C5 Hf2 Ta4 in C2/m, No. 12 | rev-vdW-DF2 | DOS near E<sub>F</sub> (about ±0.4 eV): 0.324 states/eV per atom
Ca1 Sn1 Zn1 in P6<sub>3</sub>mc, No. 186, (10-10) surface plane, 4.0 Å film | DFT (r2SCAN) | calculated electronic band gap: 0.00 eV
CrS<sub>2</sub> (chromium disulfide) in R3m, No. 160, free-standing 2D crystal, 3 layers | HSE06+D3 | cleavage energy: 0.35 J/m^2
PbCdZn2Se4 in I-4 | hybrid DFT (HSE06) | calculated minimum direct band gap: 2.531 eV